Computed values

Fr₂NaFeF₆ (Fm-3m)
functional: r2SCAN+U
mean Bader effective charge QB of Fr: 0.94 e
mean Bader effective charge QB of Na: 0.92 e
mean Bader effective charge QB of Fe: 2.12 e
mean Bader effective charge QB of F: -0.82 e

SrMgPdZn₂ (Imm2)
functional: DFT-r2SCAN
mean Bader effective charge QB of Sr: 1.37 e
mean Bader effective charge QB of Mg: 1.42 e
mean Bader effective charge QB of Pd: -1.53 e
mean Bader effective charge QB of Zn: -0.63 e

Y7Co3 (P21)
functional: DFT-r2SCAN
mean Bader effective charge QB of Y: 1.04 e
mean Bader effective charge QB of Co: -2.43 e

La₆Ge₂BiSe₃ (C2/m)
functional: r2SCAN+rVV10
mean Bader effective charge QB of La: 1.59 e
mean Bader effective charge QB of Ge: -1.88 e
mean Bader effective charge QB of Bi: -1.54 e
mean Bader effective charge QB of Se: -1.41 e

Zr₂AlSn₃ (Amm2)
functional: DFT-r2SCAN
mean Bader effective charge QB of Zr: 1.21 e
mean Bader effective charge QB of Al: 0.26 e
mean Bader effective charge QB of Sn: -0.90 e

CeUBr₂Cl₄ (Pm)
functional: r2SCAN+U
mean Bader effective charge QB of Ce: 2.09 e
mean Bader effective charge QB of U: 2.12 e
mean Bader effective charge QB of Br: -0.67 e
mean Bader effective charge QB of Cl: -0.72 e

BaCuGa (P-1)
functional: r2SCAN+rVV10
mean Bader effective charge QB of Ba: 0.94 e
mean Bader effective charge QB of Cu: -0.42 e
mean Bader effective charge QB of Ga: -0.52 e

Ba₂RhPt₃Bi₄ (P-4m2)
functional: r2SCAN+rVV10
mean Bader effective charge QB of Ba: 1.31 e
mean Bader effective charge QB of Rh: -0.58 e
mean Bader effective charge QB of Pt: -1.02 e
mean Bader effective charge QB of Bi: 0.26 e